{"formula": "Ta", "sg": "Im-3m", "case": "+1.5% biaxial strain parallel to (001), zero out-of-plane strain", "xc": "r2SCAN", "resistivity at 300 K [μΩ cm]": 16.5, "experiment": "unstrained Ta (Im-3m): resistivity 13.4 μΩ cm (293 K)"}
{"formula": "CaMg2As2", "sg": "P-3m1", "case": "at 3 GPa", "xc": "GW (G0W0@PBE)", "calculated band gap [eV]": 1.93}
{"formula": "C15 ZrMo2", "case": "+2.4% biaxial strain parallel to (001), zero out-of-plane strain", "xc": "PBEsol", "resistivity times mean free path, ρλ (along c) [10⁻¹⁶ Ω m²]": 12.35, "energy relative to the unstrained cell [meV/atom]": 27.06, "mean in-plane stress, positive in tension [GPa]": 9.528}
{"formula": "Hf2ZrC2N", "sg": "P-3m1", "case": "on the lattice of Hf2TaC2N", "xc": "PW91", "calculated band gap [eV]": 0.00}